Relaxed structures from a DFT study of interstitial Li at the P core of the 30° Shockley partial in InP (F-43m)

They can include metastable forms and reference structures, such as a clean host or a free molecule. Learned potentials proposed many of the starting structures, and made any amorphous part.

The defect in the dipole's cell (In288LiP288, charge +1), relaxed in r2SCAN:
577
Lattice="22.3452 -20.4671 0.9988 21.172 20.4671 -0.9253 0 0 16.707" pbc="T T T"
P 13.01 9.828 -0.411
In 27.55 7.217 -0.256
P 27.513 9.774 -0.256
In 15.451 10.649 -0.279
In 29.908 10.641 -0.34
P 17.891 6.384 -0.229
P 25.142 6.372 -0.196
In 20.318 7.228 -0.19
P 20.284 9.782 -0.206
In 22.7 10.628 -0.202
P 15.47 13.203 -0.248
P 22.698 13.183 -0.161
In 17.897 14.049 -0.171
In 25.104 14.032 -0.197
In 25.221 3.817 -0.136
P 17.966 16.603 -0.076
P 25.127 16.588 -0.113
In 20.389 17.471 -0.054
In 15.872 0.427 0.032
In 22.943 0.412 0.023
P 13.525 -0.474 0.14
In 27.997 -2.978 0.234
In 13.548 -3.038 0.298
P 30.528 -7.221 0.391
P 32.976 -3.737 0.368
In 11.176 -6.57 0.487
In 32.948 -6.313 0.483
P 11.226 -4.05 0.498
P 8.736 -7.283 0.621
In 6.343 -3.015 0.74
In 35.417 -2.923 0.849
P 6.391 -0.449 0.874
In 4.056 0.465 0.996
P 42.964 -0.439 1.102
In 40.568 0.425 1.169
P 35.62 -0.393 1.281
P 4.402 3.002 1.251
In 6.846 3.831 1.312
P 6.896 6.388 1.423
In 35.925 3.886 1.519
P 9.976 -0.629 1.633
P 35.968 6.437 1.559
In 9.296 7.251 1.616
P 11.883 2.936 1.713
P 33.521 3.127 1.689
Li 11.841 5.48 1.69
In 31.146 7.285 1.703
P 31.13 9.832 1.731
In 11.793 10.688 1.667
P 14.226 6.376 1.762
P 28.762 6.385 1.827
P 16.648 9.787 1.825
In 26.313 10.625 1.839
In 14.371 3.776 1.851
In 28.827 3.825 1.888
P 21.525 6.375 1.904
In 16.693 7.235 1.853
In 23.94 7.222 1.893
P 23.904 9.779 1.883
In 19.078 10.633 1.882
P 19.09 13.189 1.921
P 26.306 13.182 1.876
In 21.507 14.043 1.937
P 31.263 -0.452 1.978
P 19.188 2.972 1.953
P 26.428 2.968 1.956
In 21.605 3.82 1.968
P 21.565 16.601 2.031
In 23.975 17.465 2.002
P 24.176 -0.443 2.109
In 19.354 0.421 2.134
In 26.577 0.415 2.07
P 16.95 -0.431 2.186
In 12.252 0.386 2.151
P 19.529 -17.483 2.299
In 21.933 -16.619 2.252
P 22.004 -14.061 2.337
In 24.415 -13.208 2.344
In 21.994 -6.393 2.34
P 21.929 -3.838 2.263
In 17.105 -2.988 2.3
In 24.343 -2.993 2.27
In 33.508 0.661 2.333
In 17.198 -13.194 2.399
P 24.442 -10.651 2.374
P 17.201 -10.639 2.428
In 19.608 -9.795 2.377
In 26.859 -9.802 2.418
P 19.583 -7.239 2.359
P 26.855 -7.246 2.385
In 14.752 -6.408 2.449
P 14.709 -3.847 2.411
P 29.232 -3.836 2.356
In 31.652 -2.947 2.393
In 29.274 -6.39 2.46
In 9.963 -3.104 2.481
P 31.722 -10.662 2.562
In 12.374 -9.822 2.568
P 12.356 -7.269 2.611
P 34.164 -7.211 2.6
In 7.533 -6.438 2.718
In 36.6 -6.391 2.829
P 7.56 -3.883 2.778
In 7.814 0.414 2.808
P 36.659 -3.836 2.92
In 39.106 -3.005 3.019
P 2.974 -0.441 3.104
P 39.371 -0.458 3.238
In 0.585 0.435 3.164
In 36.98 0.376 3.35
P 8.115 2.919 3.386
P 37.098 2.959 3.572
P 10.586 6.297 3.725
In 34.773 7.267 3.665
In 10.557 3.662 3.804
In 32.38 3.986 3.806
P 32.344 6.515 3.795
P 13.008 9.811 3.777
In 29.925 10.655 3.832
In 27.557 7.235 3.916
In 13.03 7.26 3.89
P 27.524 9.792 3.918
In 15.443 10.651 3.909
P 15.457 13.207 3.93
P 15.543 2.96 3.99
P 30.035 2.967 3.963
In 17.974 3.814 4.03
In 25.221 3.821 4.037
P 17.885 6.371 3.955
P 25.151 6.378 3.978
In 20.313 7.224 3.986
P 20.286 9.78 3.971
In 22.703 10.632 3.975
P 22.714 13.191 4.014
In 17.885 14.047 4.012
In 25.124 14.048 3.979
In 30.123 0.389 4.106
P 22.817 2.969 4.064
P 17.944 16.602 4.114
P 25.189 16.611 4.062
In 20.364 17.465 4.128
P 27.732 -0.451 4.197
P 20.584 -0.44 4.208
In 15.671 0.409 4.242
In 22.979 0.417 4.188
P 23.128 -17.474 4.339
In 25.544 -16.612 4.346
In 20.722 -2.993 4.347
In 18.316 -16.628 4.397
P 25.622 -14.055 4.438
In 20.793 -13.209 4.432
P 23.207 -7.243 4.437
P 18.32 -3.843 4.382
P 25.564 -3.846 4.378
In 27.983 -2.992 4.419
P 13.225 -0.433 4.379
P 18.388 -14.065 4.474
In 28.037 -13.2 4.51
P 20.811 -10.649 4.464
P 28.087 -10.642 4.519
In 16 -9.801 4.527
In 23.223 -9.8 4.459
P 15.975 -7.248 4.52
In 18.378 -6.398 4.451
In 25.625 -6.4 4.463
P 32.99 -3.725 4.542
In 13.475 -2.994 4.478
P 13.601 -10.656 4.623
In 30.507 -9.782 4.637
P 30.532 -7.216 4.569
In 11.114 -6.364 4.672
In 32.952 -6.304 4.66
P 11.057 -3.768 4.691
P 8.732 -7.257 4.797
In 6.431 -3.006 4.909
In 35.457 -2.966 5.021
P 6.736 -0.444 5.002
In 4.29 0.424 5.139
In 33.595 0.654 5.131
P 42.883 -0.443 5.293
In 40.492 0.429 5.373
P 4.439 2.98 5.417
P 35.842 -0.47 5.484
In 6.87 3.815 5.477
P 6.933 6.378 5.583
In 35.952 3.895 5.678
P 35.977 6.444 5.741
In 9.351 7.218 5.81
P 11.845 2.878 5.946
P 33.565 3.105 5.863
In 31.139 7.296 5.901
P 31.127 9.84 5.913
In 11.794 10.69 5.851
In 14.277 3.792 6.041
In 28.815 3.83 6.03
P 14.242 6.358 5.965
P 28.756 6.39 5.999
In 16.672 7.225 6.035
P 16.652 9.781 6.001
In 26.311 10.618 6.016
P 19.196 2.972 6.132
P 26.418 2.969 6.13
In 21.61 3.82 6.145
P 21.526 6.374 6.078
In 23.94 7.22 6.065
P 23.902 9.775 6.059
In 19.078 10.631 6.058
P 19.096 13.187 6.093
P 26.297 13.173 6.059
In 21.511 14.045 6.108
P 31.47 -0.38 6.181
P 21.573 16.602 6.194
In 23.982 17.475 6.159
P 16.973 -0.442 6.287
P 24.149 -0.447 6.302
In 19.369 0.421 6.27
In 26.539 0.415 6.272
In 21.919 -16.616 6.432
P 19.511 -17.48 6.477
P 21.998 -14.058 6.515
In 24.408 -13.198 6.524
P 19.581 -7.238 6.544
In 21.992 -6.395 6.522
P 14.71 -3.858 6.537
P 21.926 -3.84 6.45
P 29.259 -3.813 6.53
In 17.104 -2.996 6.458
In 24.338 -2.996 6.452
In 17.206 -13.19 6.576
P 17.202 -10.635 6.613
P 24.444 -10.641 6.55
In 19.609 -9.794 6.559
In 26.863 -9.793 6.6
P 26.865 -7.235 6.563
In 14.757 -6.416 6.607
In 29.287 -6.373 6.639
In 31.681 -2.903 6.569
In 12.097 0.385 6.577
P 31.732 -10.683 6.733
In 12.374 -9.828 6.703
P 12.359 -7.277 6.7
P 34.161 -7.21 6.777
In 7.526 -6.456 6.907
In 9.924 -3.11 6.92
In 36.597 -6.395 7.021
P 7.526 -3.907 7
P 36.647 -3.841 7.128
In 39.086 -2.991 7.208
P 3.005 -0.429 7.192
In 7.678 0.442 7.233
In 0.608 0.436 7.279
P 39.312 -0.44 7.462
In 36.919 0.455 7.606
P 8.087 2.963 7.585
P 9.928 -0.634 7.746
P 37.099 3.009 7.762
In 34.76 7.28 7.841
P 10.579 6.321 7.909
In 10.55 3.742 7.954
In 32.365 3.903 7.953
P 32.352 6.457 7.961
In 12.997 7.228 8.021
P 13.008 9.795 7.95
In 29.908 10.639 8.013
P 15.557 2.974 8.145
P 29.998 3.001 8.128
P 17.9 6.387 8.13
In 27.55 7.216 8.097
P 20.287 9.782 8.148
P 27.512 9.773 8.097
In 15.439 10.639 8.082
P 15.468 13.196 8.106
In 30.178 0.454 8.21
P 22.813 2.965 8.245
In 17.973 3.836 8.199
In 25.221 3.817 8.218
P 25.142 6.372 8.157
In 20.322 7.229 8.163
In 22.702 10.629 8.152
P 22.699 13.184 8.192
In 17.893 14.046 8.184
In 25.105 14.033 8.156
P 25.129 16.589 8.241
P 27.784 -0.435 8.343
P 17.965 16.602 8.277
In 20.388 17.47 8.299
P 20.537 -0.435 8.395
In 15.861 0.438 8.389
In 22.942 0.412 8.377
P 23.136 -17.475 8.504
In 25.554 -16.614 8.504
In 20.703 -2.988 8.525
P 13.525 -0.485 8.499
In 18.328 -16.618 8.584
P 25.633 -14.057 8.601
In 20.797 -13.205 8.613
P 20.818 -10.647 8.642
In 23.229 -9.797 8.638
P 23.215 -7.241 8.613
In 18.363 -6.393 8.63
In 25.632 -6.393 8.639
P 18.296 -3.835 8.562
P 25.577 -3.838 8.553
In 27.997 -2.978 8.589
P 18.392 -14.058 8.655
In 28.057 -13.218 8.672
P 28.092 -10.655 8.692
In 15.983 -9.797 8.706
P 15.954 -7.239 8.702
P 30.53 -7.228 8.744
P 32.976 -3.737 8.721
In 13.548 -3.043 8.651
P 13.573 -10.63 8.801
In 30.514 -9.799 8.807
In 11.176 -6.574 8.84
In 32.948 -6.313 8.838
P 11.226 -4.055 8.851
P 8.736 -7.285 8.975
In 6.344 -3.011 9.094
In 35.417 -2.923 9.203
P 6.392 -0.445 9.228
In 4.057 0.467 9.35
P 42.963 -0.44 9.455
In 40.568 0.425 9.522
P 35.62 -0.393 9.634
P 4.404 3.003 9.603
In 6.851 3.833 9.662
P 6.922 6.389 9.778
In 35.925 3.886 9.873
P 35.968 6.438 9.913
P 9.975 -0.642 9.988
P 33.521 3.127 10.043
In 9.354 7.212 9.972
In 11.794 10.684 10.017
P 11.894 2.919 10.07
P 14.249 6.383 10.115
In 31.145 7.285 10.056
P 31.129 9.831 10.085
In 14.303 3.826 10.198
In 28.827 3.825 10.241
P 28.761 6.385 10.181
In 16.675 7.234 10.205
In 23.941 7.222 10.246
P 16.657 9.789 10.178
P 23.905 9.778 10.237
In 19.079 10.636 10.235
In 26.313 10.624 10.193
P 26.305 13.181 10.23
P 31.263 -0.452 10.332
P 19.184 2.973 10.307
P 26.428 2.968 10.31
In 21.6 3.82 10.322
P 21.528 6.375 10.257
P 19.093 13.192 10.274
In 21.508 14.045 10.29
In 26.577 0.415 10.424
P 21.565 16.602 10.384
In 23.975 17.466 10.355
P 16.947 -0.429 10.539
P 24.176 -0.443 10.462
In 12.242 0.404 10.499
In 19.349 0.424 10.487
In 21.933 -16.619 10.606
P 21.929 -3.838 10.617
In 24.342 -2.993 10.624
P 19.529 -17.482 10.653
P 22.007 -14.061 10.691
In 24.421 -13.209 10.697
P 24.445 -10.651 10.727
In 19.608 -9.795 10.731
P 19.583 -7.239 10.713
P 26.856 -7.248 10.739
In 21.994 -6.393 10.694
P 29.233 -3.84 10.709
In 17.103 -2.985 10.654
In 31.651 -2.947 10.746
In 33.508 0.661 10.687
In 17.198 -13.193 10.753
P 17.2 -10.638 10.782
In 26.863 -9.805 10.772
In 14.752 -6.41 10.803
In 29.277 -6.395 10.813
P 14.709 -3.851 10.764
In 9.961 -3.109 10.834
P 31.729 -10.683 10.916
In 12.374 -9.823 10.921
P 12.356 -7.271 10.965
P 34.164 -7.213 10.953
In 7.532 -6.44 11.071
P 7.559 -3.887 11.131
In 36.599 -6.392 11.182
In 7.824 0.424 11.156
P 36.659 -3.836 11.273
In 39.106 -3.005 11.372
P 2.973 -0.44 11.456
In 0.584 0.435 11.517
P 39.371 -0.458 11.592
In 36.98 0.376 11.704
P 8.132 2.927 11.731
P 37.098 2.959 11.925
In 34.773 7.267 12.019
In 10.585 3.723 12.087
P 10.589 6.308 12.084
P 32.343 6.515 12.149
P 13.008 9.794 12.123
In 32.38 3.986 12.159
In 13.001 7.225 12.173
In 29.925 10.655 12.185
P 15.527 2.969 12.322
P 30.035 2.967 12.317
P 17.895 6.373 12.3
P 25.151 6.378 12.333
In 20.316 7.224 12.339
In 27.557 7.235 12.271
P 20.289 9.781 12.323
P 27.523 9.791 12.272
In 15.436 10.645 12.254
In 22.704 10.633 12.328
P 15.457 13.204 12.283
In 25.125 14.049 12.332
P 22.816 2.969 12.416
In 17.958 3.816 12.379
In 25.22 3.821 12.39
P 22.715 13.192 12.367
In 17.884 14.046 12.364
P 25.189 16.612 12.415
In 22.978 0.417 12.541
In 30.123 0.389 12.46
P 17.944 16.601 12.467
In 20.364 17.465 12.481
P 27.732 -0.452 12.55
P 20.584 -0.44 12.56
In 15.663 0.421 12.589
P 23.128 -17.474 12.692
In 25.544 -16.612 12.695
P 18.319 -3.843 12.734
P 25.564 -3.847 12.731
In 20.721 -2.992 12.7
P 13.224 -0.441 12.721
In 18.316 -16.628 12.751
P 18.388 -14.065 12.828
P 25.63 -14.055 12.791
In 20.794 -13.209 12.784
P 20.812 -10.65 12.817
In 23.224 -9.8 12.811
P 23.207 -7.244 12.79
In 18.377 -6.398 12.804
In 25.625 -6.401 12.815
In 13.476 -2.995 12.83
In 27.983 -2.993 12.771
In 28.051 -13.205 12.856
P 28.091 -10.646 12.873
In 16 -9.801 12.882
P 15.974 -7.248 12.875
P 30.534 -7.222 12.922
P 32.99 -3.724 12.895
P 13.601 -10.656 12.977
In 30.516 -9.792 12.982
In 11.113 -6.365 13.026
In 32.951 -6.304 13.009
P 11.057 -3.77 13.044
P 8.731 -7.258 13.151
In 6.431 -3.006 13.26
P 6.735 -0.444 13.347
In 35.457 -2.965 13.373
In 4.289 0.424 13.49
In 33.595 0.654 13.484
P 42.883 -0.443 13.646
In 40.492 0.429 13.726
P 35.842 -0.47 13.837
P 4.438 2.98 13.767
In 6.869 3.815 13.805
P 6.934 6.376 13.945
In 35.952 3.895 14.031
P 35.977 6.444 14.095
In 9.355 7.218 14.124
P 33.565 3.105 14.216
In 11.793 10.694 14.179
P 11.845 2.876 14.26
P 14.247 6.358 14.272
In 31.139 7.296 14.255
P 16.653 9.782 14.348
P 31.127 9.84 14.267
In 14.274 3.794 14.381
In 28.815 3.83 14.383
P 21.525 6.375 14.434
P 28.756 6.39 14.353
In 16.676 7.226 14.37
In 23.94 7.22 14.421
P 23.902 9.775 14.413
In 19.079 10.631 14.408
In 26.311 10.619 14.37
P 19.096 13.188 14.445
P 26.298 13.174 14.413
P 31.471 -0.38 14.535
P 19.195 2.972 14.477
P 26.418 2.969 14.483
In 21.609 3.82 14.496
In 21.511 14.045 14.46
P 21.573 16.603 14.548
In 23.982 17.475 14.512
P 16.972 -0.442 14.631
In 19.368 0.421 14.621
In 26.54 0.415 14.624
P 24.149 -0.447 14.654
P 19.512 -17.48 14.83
In 21.919 -16.616 14.785
P 21.926 -3.84 14.803
In 17.104 -2.995 14.809
In 24.338 -2.996 14.805
P 21.998 -14.058 14.867
In 17.206 -13.19 14.929
In 24.408 -13.198 14.872
P 24.444 -10.642 14.902
In 19.61 -9.794 14.911
In 26.863 -9.793 14.949
P 19.581 -7.238 14.897
P 26.865 -7.235 14.915
In 21.992 -6.395 14.875
P 14.709 -3.856 14.892
P 29.259 -3.813 14.882
In 31.681 -2.903 14.922
In 12.103 0.388 14.911
P 17.202 -10.635 14.966
In 14.757 -6.414 14.962
In 29.287 -6.373 14.987
P 31.732 -10.682 15.095
In 12.374 -9.827 15.057
P 12.358 -7.276 15.054
P 34.161 -7.207 15.128
In 7.526 -6.454 15.26
In 9.926 -3.107 15.272
In 36.598 -6.394 15.369
P 7.527 -3.905 15.352
P 36.647 -3.84 15.481
P 3.006 -0.428 15.544
In 39.086 -2.99 15.561
In 0.608 0.435 15.633
In 7.675 0.427 15.58
P 39.312 -0.44 15.816
P 8.058 2.955 15.932
In 36.919 0.455 15.959
P 9.934 -0.627 16.096
P 37.099 3.009 16.116
In 10.511 3.7 16.235
In 34.761 7.28 16.195
In 32.365 3.903 16.307
P 10.594 6.318 16.284
P 32.352 6.457 16.315
In 13.041 7.282 16.298
P 15.57 2.965 16.479
P 29.998 3.001 16.482
In 17.986 3.832 16.549
In 30.178 0.454 16.564
P 22.813 2.965 16.597
P 20.537 -0.435 16.746
P 27.784 -0.435 16.696
P 23.137 -17.475 16.857
In 18.328 -16.618 16.937
In 25.555 -16.615 16.855
P 18.296 -3.835 16.914
P 25.577 -3.838 16.906
In 20.704 -2.988 16.877
P 18.392 -14.058 17.008
P 25.625 -14.058 16.954
In 20.797 -13.205 16.965
In 28.044 -13.214 17.016
P 28.087 -10.653 17.045
P 20.818 -10.647 16.995
In 23.228 -9.797 16.99
P 23.215 -7.241 16.966
In 18.363 -6.393 16.983
In 25.632 -6.393 16.991
In 15.984 -9.797 17.059
P 15.955 -7.238 17.056
P 13.574 -10.629 17.154
In 30.505 -9.787 17.153
